DFT results

Pm-3n W(100) on P4/mbm KAlF4(001) / r2SCAN+rVV10 (remark: this method failed a lab check: work of separation) / work of interfacial separation: 0.48 J/m^2